First-principles data

Compound	System	Functional	Remark	Result
β-Si3N4(0001) surface terminated with 6.0 NH2 and 6.0 NH per nm²	band of the symmetric C-H stretch of CH3 bonded to Si (one mode per cell) at the reacting site after the step N-H* + SiMe2(NMe2)2 → N-SiMe(NMe2)2* + CH4, computational cell 1.5 nm² in area	DFT (PBEsol)	the product may have lower forms	⟨d⟩ of the stretching bonds 1.104 Å
hydroxylated α-Al2O3(0001) (15.3 bridging OH/nm²)	band of the O-H stretch of hydrogen-bonded OH bonded to two Al (the lower in wavenumber of 2 such; one mode per cell) at the reacting site after the step O-H* + MoCl5 → O-MoCl4* + HCl, computational cell 1.4 nm² in area	rev-vdW-DF2	the product may have lower forms	⟨d⟩ of the stretching bonds 0.986 Å
pristine Si(100) in the p(2×2) asymmetric-dimer structure	band of the symmetric C-H stretch of CH2 bonded to C and N (the higher in wavenumber of 2 such; one mode per cell) at the reacting site after the step Hf(NEtMe)4 → Hf(NEtMe)3* + NEtMe*, computational cell 1.2 nm² in area	DFT (PBEsol)	the product may have lower forms	⟨d⟩ of the stretching bonds 1.112 Å
4H-SiC(000-1) with bilayer steps and hydrogen termination	band of the Si-H stretch of SiH3 bonded to Si (3 modes per cell) at the reacting site after the step SiH2(g) + H* → SiH3* (at a surface Si atom at a step's edge; with very narrow terraces), computational cell 2.6 nm² in area	r²SCAN+rVV10	the product may have lower forms	⟨d⟩ of the stretching bonds 1.490 Å; bond-parallel Cartesian force constant k_∥ between the two bonded atoms 16.2 eV/Å²